Computed values

At the RPBE level, the (11-21) facet of PrPdSn [P-62m, No. 189] shows a DFT-RPBE CH3 adsorption energy of 0.66 eV. At the RPBE level, the (10-10) facet of Pt3In2 [P63/mmc, No. 194] (slab: large) shows a DFT-RPBE CH3 adsorption energy of 0.60 eV. At the RPBE level, the (10-14) facet of Ba3Co10O17 [R-3m, No. 166] (slab: large) shows a DFT-RPBE CH3 adsorption energy of 0.32 eV. At the RPBE level, La2Pt7Al12 [P-6, No. 174] (remark: +0.36 eV on another face) shows a DFT-RPBE CH3 adsorption energy of 0.15 eV.